Calculated properties

At the SCAN+rVV10 level, PdAlSn in F-43m (remark: doubtful: it includes the strain energy of another functional's geometry) shows an excess enthalpy over a mechanical mixture of Fm-3m PdAl2 and Fm-3m PdSn2 of -15.18 meV per atom.

At the HSE03 level, dititanium nitride (Ti2N) in P-3m1 (applied [11-20]–[1-100] shear of +3.6%) shows a calculated VBM–CBM gap of 0.0 eV.